According to DFT (r2SCAN), NaSr15Ir8Ta8O48 (R3) has a magnetization M of 0.0 Bohr magnetons per atom.

According to DFT (r2SCAN), PtInSn (P4/nmm, No. 129) has a magnetization M of 0.0 Bohr magnetons per atom.